formula & system & functional & remark & result \\
\hline
MoCp(NO) adsorbed on Mo(321) & - & RPBE//rev-vdW-DF2 & the same calculation in rev-vdW-DF2 missed its lab check; some starts fell apart, so it may be short-lived & formation energy w.r.t. Mo(s) + CH4(g) + NH3(g) + H2O(g) + H2(g) 7.02 eV \\
bare amorphous InGaZnO4 & surface Zn atom (bonded to 3 O, and to N of the adsorbate; 1.6 Å below the adsorbate-free surface's top heavy atom) beside intact adsorbed In(NMe2)3, coverage 0.86 per nm² & PBEsol ΔSCF on r2SCAN+rVV10 geometries & its lab check passed, but had no case like this; one small patch, and a learned potential made the glass & Zn 2p3/2 binding energy shift relative to the substrate peak 0.25 eV \\